Simulation summary

With GGA-PBEsol, we obtain for Ba4CaAg(110) surface (P4/mmm, No. 123) (8.7 Å film) a surface energy of 0.40 J/m². Calculations on the (100) surface of Ta2Nb (I4/mmm) (6.6 Å film) with MACE-MPA-0 (machine-learned potential) yield a surface energy of 2.44 J/m². With mBEEF, we obtain for LiInSi2O6 clinopyroxene(001) surface (5.1 Å film) (remark: doubtful: it includes the strain energy of another functional's geometry) a surface energy of 1.32 J/m². With r2SCAN+SOC, we obtain for Pd3Au3Cu2(100) surface (Immm, No. 71) (5.9 Å film) (remark: doubtful: it includes the strain energy of another functional's geometry) a surface energy of 1.61 J/m². Calculations on ZrCu3(0001) surface (P6_3/mmc, No. 194) (8.4 Å film) with HISS (remark: doubtful: it includes the strain energy of another functional's geometry) yield a surface energy of 1.78 J/m². With SevenNet-l3i5+D3(BJ) (machine-learned potential), we obtain for a (11-20)-oriented surface of lutetium scandium oxide (LuScO3) (P6_3/mmc, No. 194) (7.0 Å film) a surface energy of 1.52 J/m². Calculations on MoCu4(110) surface (I4/mmm, No. 139) (7.2 Å film) with HSE (remark: doubtful: it includes the strain energy of another functional's geometry) yield a surface energy of 1.81 J/m². With GGA-PBEsol, we obtain for ordered NbW0.5Mo0.5C2(11-20) surface (P3m1, No. 156) (7.4 Å film) a surface energy of 3.25 J/m². Calculations on the (10-11) surface of In2Te3 (R-3c) (12.2 Å film) with GGA-PBEsol yield a surface energy of 0.11 J/m². With GGA-PBEsol, we obtain for the (100) surface of Si2C (I-4m2) (9.7 Å film) a surface energy of 1.40 J/m². With EAM (force field), we obtain for Ti2Ni2Al(100) surface (P4/mbm, No. 127) (13.4 Å film) a surface energy of 1.38 J/m². With r2SCAN+rVV10, we obtain for TiGeO4(001) surface (P2_1/c, No. 14) (9.8 Å film) (remark: doubtful: it includes the strain energy of another functional's geometry) a surface energy of 1.55 J/m². Calculations on Mn5FeCo6(010) surface (Cmmm, No. 65) (11.9 Å film) with r2SCAN+rVV10 (remark: doubtful: it includes the strain energy of another functional's geometry) yield a surface energy of 2.74 J/m². Calculations on the (110) surface of Ta2Mo3 (P4/mmm) (6.7 Å film) with HSE (remark: doubtful: it includes the strain energy of another functional's geometry) yield a surface energy of 3.23 J/m². With r2SCAN+D3(BJ), we obtain for the (100) surface of CuInSn (P4/nmm) (11.2 Å film) (remark: doubtful: it includes the strain energy of another functional's geometry) a surface energy of 0.87 J/m². With MS-B86bl, we obtain for Au5Ag4Ge(101) surface (P4/mmm, No. 123) (11.4 Å film) (remark: doubtful: it includes the strain energy of another functional's geometry) a surface energy of 0.87 J/m².